* rutile TiO2 [P42/mnm], H–H complex (H(i)–H(i)), charge 0, spin 1, about C1 symmetry, nucleus: O with 3 Ti at 1.87 to 2.02 Å, 2.02 Å from the atom with the most spin, mean of 2 alike: hybrid DFT (HSE06) (remark: the sign means little, as η is near 1) eQV_zz/h at the ¹⁷O nucleus 1.29 MHz, electric field gradient asymmetry parameter 0.97
* m-ZrO2, H–H complex (H(i)–H(i)), charge -1, spin 1/2, about C1 symmetry, nucleus: O with 4 Zr at 2.15 to 2.28 Å, 2.16 Å from the atom with the most spin: r2SCAN on HSE06 geometries (remark: this charge is never the stable one) eQV_zz/h at the ¹⁷O nucleus 0.36 MHz, spin density integrated over the atom's Voronoi cell 0.065 electrons